rev-vdW-DF2//r²SCAN+rVV10 run on bare InN(11-20) surface, reaction Si (adatom) + In (top layer) → Si (top layer) + In (adatom) (incorporation of an adatom), in-plane supercell area 1.40 nm² (remark: not checked against measurements; includes a rearrangement of the surface) finished: incorporation energy E_inc, negative for favourable incorporation = -2.97 eV